Formula	Case	Functional	Remark	Result
Hf<sub>0.5</sub>Zr<sub>0.5</sub>O<sub>2</sub> (polar orthorhombic Pca2₁) doped with La on 6.25% of the cation sublattice and charge-balanced by vacancies on 1.56% of O sites	(001) film, +2% biaxial strain, one Hf<sub>15</sub>Zr<sub>15</sub>La<sub>2</sub>O<sub>63</sub> SQS	r²SCAN+rVV10	-	effective coordination number of La 6.6; mean bond length at La sites 2.409 Å; effective coordination number of Hf 6.5; mean bond length at Hf sites 2.142 Å; effective coordination number of Zr 6.4; mean bond length at Zr sites 2.149 Å
La- and Nb-codoped o-HfO<sub>2</sub> (Pca2₁), La at 6.25% and Nb at 6.25% of the cation sublattice	(001) film, 0% biaxial strain, one Hf<sub>28</sub>La<sub>2</sub>Nb<sub>2</sub>O<sub>64</sub> SQS	r²SCAN+rVV10	-	effective coordination number of La 6.8; mean bond length at La sites 2.368 Å; effective coordination number of Hf 6.7; mean bond length at Hf sites 2.133 Å; effective coordination number of Nb 6.4; mean bond length at Nb sites 2.043 Å
La-doped polar orthorhombic ZrO<sub>2</sub> (Pca2₁) with La on 12.5% of cation sites, compensating vacancies on 3.12% of O sites, and the dopants filling adjacent cation planes normal to b in turn	unstrained Zr<sub>28</sub>La<sub>4</sub>O<sub>62</sub> supercell	r²SCAN+rVV10	-	effective coordination number of La 6.9; mean bond length at La sites 2.401 Å; effective coordination number of Zr 6.5; mean bond length at Zr sites 2.144 Å; effective coordination number of O 3.3; mean bond length at O sites 2.159 Å
La- and Ta-codoped o-Hf<sub>0.5</sub>Zr<sub>0.5</sub>O<sub>2</sub> (Pca2₁), La at 3.12% and Ta at 3.12% of the cation sublattice	fully relaxed, single Hf<sub>15</sub>Zr<sub>15</sub>LaTaO<sub>64</sub> SQS	r²SCAN+rVV10	-	effective coordination number of La 6.8; mean bond length at La sites 2.364 Å; effective coordination number of Hf 6.7; mean bond length at Hf sites 2.134 Å; effective coordination number of Zr 6.7; mean bond length at Zr sites 2.145 Å
lanthanum-doped ZrO<sub>2</sub>, antipolar orthorhombic phase (Pbca), 12.5% of cation sites doped, 3.12% of oxygen sites vacant as compensation	fully relaxed, single Zr<sub>28</sub>La<sub>4</sub>O<sub>62</sub> SQS	r²SCAN+rVV10	-	effective coordination number of La 7.1; mean bond length at La sites 2.427 Å; effective coordination number of Zr 6.6; mean bond length at Zr sites 2.147 Å; effective coordination number of O 3.3; mean bond length at O sites 2.162 Å
monoclinic P21/c Hf<sub>0.5</sub>Zr<sub>0.5</sub>O<sub>2</sub> with 12.5% cation-site La doping and 3.12% of O sites vacant for charge compensation	fully relaxed, single Hf<sub>14</sub>Zr<sub>14</sub>La<sub>4</sub>O<sub>62</sub> SQS	r²SCAN+rVV10	-	effective coordination number of La 6.6; mean bond length at La sites 2.396 Å; effective coordination number of Hf 6.4; mean bond length at Hf sites 2.123 Å; effective coordination number of Zr 6.5; mean bond length at Zr sites 2.140 Å
P42/nmc-phase HfO<sub>2</sub> with 3.12% La and 3.12% Sc cation substitution, compensated by vacancies on 1.56% of the O sites	fully relaxed, single Hf<sub>30</sub>LaScO<sub>63</sub> SQS	r²SCAN+rVV10	the tetragonal cell is distorted, and is tetragonal only on average	effective coordination number of La 7.9; mean bond length at La sites 2.478 Å; effective coordination number of Hf 6.6; mean bond length at Hf sites 2.131 Å; effective coordination number of Sc 7.6; mean bond length at Sc sites 2.227 Å
La-doped tetragonal (P42/nmc) Hf<sub>0.5</sub>Zr<sub>0.5</sub>O<sub>2</sub> with La on 12.5% of cation sites and compensating vacancies on 3.12% of O sites	epitaxially strained to the (001) plane of the polar phase at 0% biaxial strain, in its own lowest-energy orientation, single Hf<sub>14</sub>Zr<sub>14</sub>La<sub>4</sub>O<sub>62</sub> SQS	r²SCAN+rVV10	the tetragonal cell is distorted, and is tetragonal only on average	effective coordination number of La 7.5; mean bond length at La sites 2.442 Å; effective coordination number of Hf 6.6; mean bond length at Hf sites 2.136 Å; effective coordination number of Zr 6.6; mean bond length at Zr sites 2.157 Å